DFT results

Compound	Space group	System	Functional	Result
ReMo3S8	Pmm2	ε_biax = -3% in the (010) plane	PBE+D3(BJ)	average DOS within approximately ±0.4 eV of the Fermi level 0.218 states/eV per atom; energy relative to the unstrained structure 24.27 meV per atom; ⟨σ$_∥$⟩ (tension positive) -7.989 GPa
In4AlP4As	Imm2	-	GFN1-xTB (tight binding)	Debye temperature Θ$_D$ from the average sound velocity 259.5 K